PBEsol run on Al1 As3 In3 N1 [Cm, No. 8] finished: lattice constant a = 13.35 Å, lattice constant b = 4.039 Å, lattice constant c = 6.937 Å, density = 5.499 g/cm³, mean distance to the nearest neighbour = 2.302 Å, β of the conventional cell = 99.91 °
r2SCAN run on ordered ZnS0.5Se0.5 [P3m1, No. 156] finished: lattice constant a = 3.900 Å, lattice constant c = 6.411 Å, density = 4.753 g/cm³, mean distance to the nearest neighbour = 2.364 Å, shortest distance from Se to its first shell of neighbours = 2.422 Å, longest distance from Se to its first shell of neighbours = 2.456 Å
r2SCAN run on Bi2 Pd1 Pt2 [R-3m, No. 166], +1% biaxial strain in the (0001) plane finished: lattice constant a = 4.241 Å, lattice constant c = 20.77 Å, density = 14.09 g/cm³, mean distance to the nearest neighbour = 2.765 Å, shortest distance from Bi to its first shell of neighbours = 2.752 Å, longest distance from Bi to its first shell of neighbours = 2.903 Å
HSE06+D3 run on Hg1 Se2 Te1 [C2/m, No. 12] finished: lattice constant a = 7.994 Å, lattice constant b = 3.962 Å, lattice constant c = 7.423 Å, density = 7.242 g/cm³, mean distance to the nearest neighbour = 2.584 Å, mean distance from Se to its 3 nearest neighbours = 2.701 Å
r2SCAN run on Mg2Zn3STe4 [R3m] finished: lattice constant a = 4.310 Å, lattice constant c = 52.83 Å, density = 4.615 g/cm³, mean distance to the nearest neighbour = 2.597 Å
r2SCAN run on ordered CsCaSb0.5As0.5 [P4mm, No. 99] finished: lattice constant a = 5.309 Å, lattice constant c = 8.591 Å, density = 3.721 g/cm³, mean distance to the nearest neighbour = 3.316 Å, mean distance from Sb to its 4 nearest neighbours = 3.151 Å
PBEsol run on Al1 S4 W1 [Cmmm, No. 65] finished: lattice constant a = 7.893 Å, lattice constant b = 8.334 Å, lattice constant c = 3.391 Å, density = 5.048 g/cm³, mean distance to the nearest neighbour = 2.345 Å, shortest distance from S to its first shell of neighbours = 2.310 Å
r2SCAN+D3(BJ) run on Hf3 S2 Se1 Te3 [R3, No. 146], -1% biaxial strain in the (0001) plane finished: lattice constant a = 6.548 Å, lattice constant c = 19.40 Å, density = 7.341 g/cm³, mean distance to the nearest neighbour = 2.658 Å, shortest distance from Hf to its first shell of neighbours = 2.532 Å, longest distance from Hf to its first shell of neighbours = 2.883 Å